DFT results

Formula  System  Method  Remark  Molecular adsorption energy (negative if bound) [eV]
clean (100) surface of TiN  bis(cyclopentadienyl)nickel adsorbed on a full inhibitor layer of butanethiol (bound by BuSH → C4H9S* + ½ H2; 5.6 per nm²), simulation cell cross-section 1.78 nm²  rev-vdW-DF2//r2SCAN+rVV10  not checked against measurements; the reference layer relaxed to a lower form  -0.35
amorphous HfO₂ with 6.7 OH/nm²  (cyclopentadienyl)trimethoxohafnium adsorbed on a full inhibitor layer of aniline (bound by aniline + OH* → C6H6N* + H2O; 4.2 per nm²), less one molecule per cell,, simulation cell cross-section 1.19 nm²  rev-vdW-DF2//r2SCAN+rVV10  not checked against measurements; it binds more strongly between the inhibitors; one patch of a glass that a learned potential made  -0.82
clean (110) facet of W  tetrakis(dimethylamido)hafnium adsorbed on a full inhibitor layer of aniline (bound by aniline → C6H6N* + ½ H2; 2.7 per nm²), simulation cell cross-section 1.48 nm²  rev-vdW-DF2//r2SCAN+rVV10  not checked against measurements  -0.82
amorphous SiO₂ with 4.1 OH/nm²  bis(hexafluoroacetylacetonato)copper adsorbed, simulation cell cross-section 2.90 nm²  HSE06-D3(BJ)//r2SCAN+rVV10  not checked against measurements; one patch of a glass that a learned potential made; the slab has a lower form  -1.27
clean (0001) facet of Ru  tricarbonyl(trimethylenemethane)ruthenium adsorbed on a full inhibitor layer of diethyl sulfide (bound by Et2S → C2H5S* + C2H5*; 2.5 per nm²), simulation cell cross-section 1.57 nm²  rev-vdW-DF2//r2SCAN+rVV10  not checked against measurements  -0.59